Simulation summary

PBE gives cubic YHO [F-43m, #216] a heat of formation of -2.28 eV/atom.
r2SCAN+U gives alpha-Mn2GeO4 a heat of formation of -2.01 eV/atom.
PBE predicts that CuCo3O6 [R3, #146] has a heat of formation of -0.89 eV/atom.
r2SCAN+rVV10 predicts that Sn2SeS3 [Pm] has a heat of formation of -0.49 eV/atom.
r²SCAN gives Ba3Y2Cu2PtO10 [C2/m, #12] a heat of formation of -2.41 eV/atom.
r²SCAN gives YPtSn [F-43m, #216] a heat of formation of -1.13 eV/atom.
r²SCAN predicts that RaMn(CO3)F2 [P63/m] has a heat of formation of -2.63 eV/atom.
r²SCAN gives BaTiO3 [Cmc21, #36] a heat of formation of -3.41 eV/atom. As measured, BaTiO3 (P4mm) has a formation enthalpy of -1659.8 kJ/mol (298 K).
r²SCAN gives BaV2H6 [Fd-3m] a heat of formation of -0.44 eV/atom.
r2SCAN+rVV10 predicts that Cd3AsI3 [Cm, #8] has a heat of formation of -0.49 eV/atom.
r²SCAN predicts that NaCa3RuO6 [R-3c, #167] has a heat of formation of -2.46 eV/atom.
r2SCAN+rVV10 predicts that LaCuMgS3 [Cmcm] has a heat of formation of -1.69 eV/atom.
r²SCAN gives RbNa2Bi [Fm-3m, #225] a heat of formation of -0.50 eV/atom.
optB86b-vdW predicts that P [P63/mmc] has a heat of formation of 0.14 eV/atom. As measured, P (phase not stated) has a formation enthalpy of -4.2 kcal/mol (relative to solid P4).
r²SCAN predicts that ZnFe2Cr3O8 [R-3m, #166] has a heat of formation of -2.04 eV/atom.
r2SCAN+U predicts that CoO [P63/mmc, #194] has a heat of formation of -1.15 eV/atom. Experimentally, CoO (cubic, Fm-3m) has a formation enthalpy of -1.24 eV/atom (298 K).